Simulation summary

GGA-PBE predicts that Ti6ZnSn [P-6m2] ((11-20)-plane biaxial strain: -1%) has an energy relative to the unstrained structure of 2.026 meV per atom and a mean in-plane normal stress in the tension-positive convention of -1.880 GPa. PET-OMat-S (machine-learned potential) gives Mg2PdAg [P4/mmm] ((110) in-plane biaxial strain of +3.6%, no out-of-plane cell relaxation) an energy relative to the unstrained structure of 21.14 meV per atom and a mean in-plane normal stress in the tension-positive convention of 4.926 GPa. GFN1-xTB (tight binding) gives Ga2AlP3 [P3m1] (+2.4% biaxial strain in the (0001) plane) an energy relative to the unstrained structure of 11.25 meV per atom and a mean in-plane normal stress in the tension-positive convention of 3.304 GPa. MACE-MPA-0 (machine-learned potential) predicts that Mg10GeBi [C2] ((001)-plane biaxial strain: +1.6%) has an energy relative to the unstrained structure of 1.747 meV per atom and a mean in-plane normal stress in the tension-positive convention of 0.757 GPa. rigid-ion Morse (force field) predicts that tetragonal SrTiO3 [I4/mcm] (+2% uniaxial strain along [001], other dimensions held) (remark: doubtful) has an energy relative to the unstrained structure of 3.583 meV per atom and a uniaxial stress (tension positive) of 4.597 GPa. SevenNet-0 (machine-learned potential) predicts that HfMo3N4 [P-3m1] ((0001)-plane biaxial strain: -1.5%) has an energy relative to the unstrained structure of 7.883 meV per atom and a mean in-plane normal stress in the tension-positive convention of -7.740 GPa. PET-OMat-S (machine-learned potential) predicts that an isolated sheet of TaSn3Se8 (in-plane strain: +1%, biaxial) has an energy relative to the unstrained structure of 1.813 meV per atom and a mean in-plane 2D stress (positive = tensile) of 0.655 N/m. PET-MAD-S 1.6 (machine-learned potential) predicts that Al2NP [P3m1] ((0001)-plane biaxial strain: -1%) has an energy relative to the unstrained structure of 2.195 meV per atom and a mean in-plane normal stress in the tension-positive convention of -2.402 GPa. PET-OMat-S+D3(BJ) (machine-learned potential) gives WMoS2Se2 [Pm] (-1.5% biaxial strain in the (001) plane, other dimensions held) an energy relative to the unstrained structure of 6.500 meV per atom and a mean in-plane normal stress in the tension-positive convention of -3.841 GPa. PBEsol+SOC gives BaSrTi2O6 [R3m] ((0001)-plane biaxial strain: -2%) an energy relative to the unstrained structure of 11.56 meV per atom and a mean in-plane normal stress in the tension-positive convention of -7.819 GPa. PET-OMat-S (machine-learned potential) gives MnCo3PbGa3 [R3] ((0001)-plane biaxial strain: +2%) (remark: doubtful: it relaxed to a cell whose proportions differ from the given one's by over 8%) an energy relative to the unstrained structure of 4.582 meV per atom and a mean in-plane normal stress in the tension-positive convention of 2.468 GPa. r²SCAN gives BaSrZr2O6 [P4/mmm] ((001)-plane biaxial strain: +1%) an energy relative to the unstrained structure of 3.038 meV per atom and a mean in-plane normal stress in the tension-positive convention of 3.550 GPa. PET-MAD-S 1.6 (machine-learned potential) predicts that an isolated sheet of GeSb2Te4 (+2% uniaxial strain along the shortest lattice vector, other dimensions fixed) has an energy relative to the unstrained structure of 2.131 meV per atom and a uniaxial membrane stress (negative in compression) of 1.494 N/m. MACE-MPA-0 (machine-learned potential) predicts that Sr2CaTi3O9 [Cmmm] (+2% strain along the [010] axis, no transverse cell relaxation) has an energy relative to the unstrained structure of 4.593 meV per atom and a uniaxial stress (tension positive) of 5.965 GPa. rigid-ion Morse (force field) predicts that MgO (-1.5% strain applied along the [111] axis) has an energy relative to the unstrained structure of 1.740 meV per atom and a uniaxial stress (tension positive) of -3.861 GPa. PBE+D3 gives MgHgS2 [R3m] (-0.8% uniaxial strain along [11-20]) an energy relative to the unstrained structure of 0.202 meV per atom and a uniaxial stress (tension positive) of -0.329 GPa. MACE-MPA-0 (machine-learned potential) gives galena (PbS) [Fm-3m] (+2.25% biaxial strain in the (001) plane, other dimensions held) an energy relative to the unstrained structure of 10.32 meV per atom and a mean in-plane normal stress in the tension-positive convention of 2.513 GPa. GGA-PBEsol gives a sheet of Sn2SeTe (+2% biaxial strain in its plane) an energy relative to the unstrained structure of 8.645 meV per atom and a mean in-plane 2D stress (positive = tensile) of 1.399 N/m. PET-OMAD-S+D3(BJ) (machine-learned potential) gives YScSi2O7 [C2] ((010) in-plane biaxial strain of +3%, no out-of-plane cell relaxation) an energy relative to the unstrained structure of 24.14 meV per atom and a mean in-plane normal stress in the tension-positive convention of 10.14 GPa. MACE-MPA-0 (machine-learned potential) gives MgZnO2 [P3m1] ((0001)-plane biaxial strain: -2%) an energy relative to the unstrained structure of 6.722 meV per atom and a mean in-plane normal stress in the tension-positive convention of -4.529 GPa. PET-OMAD-S+D3(BJ) (machine-learned potential) gives Cd4Hg2SeS5 [P3m1] (+4.5% biaxial strain in the (11-20) plane) an energy relative to the unstrained structure of 26.15 meV per atom and a mean in-plane normal stress in the tension-positive convention of 3.886 GPa. MACE-MPA-0 (machine-learned potential) predicts that InAlO3 [P6_3/mmc] ((0001) in-plane biaxial strain of +2%, no out-of-plane cell relaxation) has an energy relative to the unstrained structure of 10.84 meV per atom and a mean in-plane normal stress in the tension-positive convention of 7.365 GPa. MACE-MPA-0+D3(BJ) (machine-learned potential) gives Cd3SiO5 [P4/nmm] (+1% biaxial strain in the (001) plane, other dimensions held) an energy relative to the unstrained structure of 2.104 meV per atom and a mean in-plane normal stress in the tension-positive convention of 2.502 GPa. MACE-MPA-0+D3(BJ) (machine-learned potential) predicts that Al6PAs3Sb2 [Pmm2] (+2.4% uniaxial strain along [010], other dimensions held) has an energy relative to the unstrained structure of 5.327 meV per atom and a uniaxial stress (tension positive) of 2.886 GPa. PET-OMAD-S (machine-learned potential) predicts that wurtzite InSb ((0001) in-plane biaxial strain of +2%, no out-of-plane cell relaxation) has an energy relative to the unstrained structure of 8.654 meV per atom and a mean in-plane normal stress in the tension-positive convention of 1.857 GPa. GFN1-xTB (tight binding) gives delta′-Ti2N ((001)-plane biaxial strain: -1.5%) an energy relative to the unstrained structure of 3.724 meV per atom and a mean in-plane normal stress in the tension-positive convention of -3.579 GPa. GGA-PBEsol predicts that Ti6AlSiC4 [P-6m2] (+3% biaxial strain in the (0001) plane) has an energy relative to the unstrained structure of 26.32 meV per atom and a mean in-plane normal stress in the tension-positive convention of 11.25 GPa. GGA-PBEsol predicts that Zn2HfSnO6 [P2_1/c] ((010)-plane biaxial strain: -1.5%) has an energy relative to the unstrained structure of 5.352 meV per atom and a mean in-plane normal stress in the tension-positive convention of -4.977 GPa. PET-OMat-S (machine-learned potential) gives Si2GeN4 [P2_1/m] ((100)-plane biaxial strain: -2.4%) an energy relative to the unstrained structure of 17.83 meV per atom and a mean in-plane normal stress in the tension-positive convention of -10.85 GPa. PET-OMat-S (machine-learned potential) predicts that SmS [Fm-3m] (+1% strain applied along the [110] axis) has an energy relative to the unstrained structure of 0.154 meV per atom and a uniaxial stress (tension positive) of 0.251 GPa. GFN1-xTB (tight binding) gives Ti4CN3 [C2/m] ((010)-plane biaxial strain: +1%) an energy relative to the unstrained structure of 2.623 meV per atom and a mean in-plane normal stress in the tension-positive convention of 4.145 GPa. MACE-MPA-0 (machine-learned potential) gives CsCl-type HfRu ((110) in-plane biaxial strain of -3%, no out-of-plane cell relaxation) an energy relative to the unstrained structure of 46.31 meV per atom and a mean in-plane normal stress in the tension-positive convention of -15.61 GPa.